Crystal & Space group & System & Method & Remark & Result \\
\hline
Y5CS5 & P-1 & neutral Y vacancy (site 2 of 3), 33-atom cell & r2SCAN+SOC & - & average DOS within approximately ±0.4 eV of the Fermi level 0.017 states/eV per atom \\
AlPd$_{9}$Mn$_{2}$ & P4/mmm, no. 123 & neutral palladium vacancy (site 2 of 4), 48-atom simulation cell & r²SCAN & - & average DOS within approximately ±0.4 eV of the Fermi level 0.719 states/eV per atom; degree of spin polarisation around E$_{F}$ -10.79 %; total magnetization of the cell 38.26 μB; largest atomic spin magnetic moment 4.268 μB \\
K2LiNiF6 & Fm-3m & - & GGA-PBEsol & doubtful: the cell's symmetry or starting geometry may have kept it from a lower structure & average DOS within approximately ±0.4 eV of the Fermi level 0.271 states/eV per atom; degree of spin polarisation around E$_{F}$ 91.32 % \\
ZnFe$_{4}$Ti & F-43m, no. 216 & neutral iron-on-zinc antisite, 24-atom simulation cell & DFT-LDA & doubtful & average DOS within approximately ±0.4 eV of the Fermi level 0.831 states/eV per atom; degree of spin polarisation around E$_{F}$ -19.36 %; total magnetization of the cell 30.57 μB; largest atomic spin magnetic moment 2.973 μB \\
Al$_{8}$Fe$_{4}$La & I4/mmm, no. 139 & neutral aluminum vacancy (10-fold site), 26-atom simulation cell & HSE & - & average DOS within approximately ±0.4 eV of the Fermi level 0.294 states/eV per atom; degree of spin polarisation around E$_{F}$ -18.77 %; largest atomic spin magnetic moment 2.803 μB \\
RhFe$_{7}$ & Im-3m, no. 229 & neutral iron vacancy (next to 6 Fe and 2 Rh), 32-atom simulation cell & r²SCAN & - & average DOS within approximately ±0.4 eV of the Fermi level 0.616 states/eV per atom; degree of spin polarisation around E$_{F}$ -57.18 %; total magnetization of the cell 78.48 μB; largest atomic spin magnetic moment 3.045 μB \\
RhTiAs & P31m, no. 157 & tungsten-for-titanium substitution, 1/9 substitution & HSE & - & average DOS within approximately ±0.4 eV of the Fermi level 0.333 states/eV per atom \\
AlAgYLa & P4mm, no. 99 & - & r²SCAN & - & average DOS within approximately ±0.4 eV of the Fermi level 0.660 states/eV per atom \\
In$_{5}$PtY$_{3}$ & P31m, no. 157 & zinc-for-indium substitution (9-fold site), 1/15 substitution & HSE & - & average DOS within approximately ±0.4 eV of the Fermi level 0.251 states/eV per atom \\
Ta4AlC3 & P63/mmc & Ti substituting for Ta (6-fold site), 12.5% Ti & r2SCAN+SOC & - & average DOS within approximately ±0.4 eV of the Fermi level 0.245 states/eV per atom \\
RuCo2CuAl4 & C2/m & Mn substituting for Co, 1 in 8 & r²SCAN & - & average DOS within approximately ±0.4 eV of the Fermi level 0.399 states/eV per atom \\
ZrIr2Cu & P4/mmm & neutral C interstitial, 32-atom cell & rev-vdW-DF2 & - & average DOS within approximately ±0.4 eV of the Fermi level 0.459 states/eV per atom \\
VCa$_{6}$O$_{8}$ & I4/mmm, no. 139 & neutral calcium self-interstitial, 30-atom simulation cell & WC & doubtful: the average over energy may be far from the value at the Fermi level itself, and can even change the other way & average DOS within approximately ±0.4 eV of the Fermi level 0.186 states/eV per atom \\
Ce$_{2}$Br$_{5}$ & P2$_{1}$/m, no. 11 & - & PBEsol+SOC & - & average DOS within approximately ±0.4 eV of the Fermi level 1.837 states/eV per atom; largest atomic spin magnetic moment 1.198 μB; highest atom-resolved orbital moment m$_{L}$ in absolute value 0.927 μB \\
alpha-Sn & - & substitutional niobium dopant, x_Nb = 12.5% & HSE & - & average DOS within approximately ±0.4 eV of the Fermi level 0.492 states/eV per atom \\
IrCo$_{3}$Fe$_{2}$Ti$_{6}$ & I4mm, no. 107 & - & r2SCAN+rVV10 & doubtful & average DOS within approximately ±0.4 eV of the Fermi level 0.556 states/eV per atom; degree of spin polarisation around E$_{F}$ 51.14 %; largest atomic spin magnetic moment 1.567 μB \\
Zr$_{3}$C$_{2}$S & P6$_{3}$/mmc, no. 194 & nitrogen-for-carbon substitution, 1/16 substitution & HISS & - & average DOS within approximately ±0.4 eV of the Fermi level 0.201 states/eV per atom \\
Al$_{9}$NiPt$_{5}$ & P3m1, no. 156 & neutral nickel-on-aluminum antisite (site 3 of 9), 45-atom simulation cell & EV93 & - & average DOS within approximately ±0.4 eV of the Fermi level 0.271 states/eV per atom \\
Fe$_{3}$Ti$_{2}$Zr & P4/mmm, no. 123 & - & r²SCAN & - & average DOS within approximately ±0.4 eV of the Fermi level 0.399 states/eV per atom \\
W$_{2}$Nb$_{2}$CN$_{3}$ & P3m1, no. 156 & titanium-for-niobium substitution (site 1 of 4), x_Ti = 8.33% & r2SCAN+SOC & - & average DOS within approximately ±0.4 eV of the Fermi level 0.231 states/eV per atom \\
SnInAu$_{2}$Cd$_{2}$ & P-4m2, no. 115 & - & r²SCAN & - & average DOS within approximately ±0.4 eV of the Fermi level 0.341 states/eV per atom \\
MoHfN$_{2}$ & P-6m2, no. 187 & neutral hafnium vacancy, 32-atom simulation cell & GGA-PBEsol & - & average DOS within approximately ±0.4 eV of the Fermi level 0.345 states/eV per atom \\
GaPdBa & P6$_{3}$/mmc, no. 194 & strontium-for-barium substitution, x_Sr = 25% & GGA-PBEsol & - & average DOS within approximately ±0.4 eV of the Fermi level 0.723 states/eV per atom \\
SrLa5Au6 & Cmmm & - & r2SCAN+SOC & - & average DOS within approximately ±0.4 eV of the Fermi level 0.748 states/eV per atom \\
Y$_{2}$TeSe & P6$_{3}$/mmc, no. 194 & iodine-for-selenium substitution, 1/8 substitution & GGA-PBEsol & - & average DOS within approximately ±0.4 eV of the Fermi level 0.403 states/eV per atom \\
CoMoTi$_{2}$ & Fm-3m, no. 225 & hafnium-for-titanium substitution, 1/16 substitution & GGA-PBEsol & - & average DOS within approximately ±0.4 eV of the Fermi level 0.916 states/eV per atom \\
Mo2V2S3Te5 & P3m1 & neutral V-on-Te antisite (site 5 of 5), 36-atom cell & SOGGA & - & average DOS within approximately ±0.4 eV of the Fermi level 0.432 states/eV per atom; degree of spin polarisation around E$_{F}$ -7.47 %; total magnetization of the cell 2.723 μB; largest atomic spin magnetic moment 0.850 μB \\
PdAuO2 & P63/mmc & - & GGA-PBEsol & - & average DOS within approximately ±0.4 eV of the Fermi level 0.587 states/eV per atom \\
V2Co2RhPt & Pm & - & AM05 & - & average DOS within approximately ±0.4 eV of the Fermi level 1.087 states/eV per atom \\
WNb$_{5}$CN$_{5}$ & Cm, no. 8 & neutral nitrogen vacancy (site 2 of 5), 36-atom simulation cell & HSE & - & average DOS within approximately ±0.4 eV of the Fermi level 0.147 states/eV per atom \\
PtCo$_{8}$Nb$_{3}$ & P3m1, no. 156 & - & SOGGA11 & not the ground state & average DOS within approximately ±0.4 eV of the Fermi level 1.359 states/eV per atom; degree of spin polarisation around E$_{F}$ -4.15 %; largest atomic spin magnetic moment 0.432 μB \\
Al$_{2}$Nb$_{2}$Ti$_{3}$C$_{3}$ & R3m, no. 160 & neutral carbon vacancy (site 2 of 3), 40-atom simulation cell & GGA-PBEsol & - & average DOS within approximately ±0.4 eV of the Fermi level 0.418 states/eV per atom \\